Simulation summary

As2BeCa (Fmm2, No. 42) by r2SCAN -> formation energy -0.79 eV per atom
CaCd2O3 (Imm2) by r2SCAN+rVV10 -> total magnetic moment per atom 0.00 μ_B/atom
Bi4Mn3O12Sc(10-1) (C2, No. 5) by r2SCAN -> surface energy per unit area 0.64 J/m²
BaIn2P2 (P6_3/mmc, No. 194) by DD-RSH-CAM with spin-orbit coupling -> theoretical excess of the smallest direct bandgap over the fundamental bandgap at the DD-RSH-CAM level 0.00 eV
BaO9Te4 (C2/c, No. 15) by derived from G0W0 from HSE06 -> G0W0 correction to the HSE06 band gap 1.05 eV
Mg4O5V (R-3m, No. 166), start: HSE06 by DFT (HSE06) -> energy gap E_g of the HSE06 starting point for one-shot GW 3.12 eV
Co2LiO4 (C2/c, No. 15) by r2SCAN+U -> formation energy -1.40 eV per atom
NaReO4 (P21/c) by r2SCAN+rVV10 -> formation energy -1.98 eV per atom [measured: NaReO4 (I41/a): formation enthalpy = -249.4 kcal/mol (298 K)]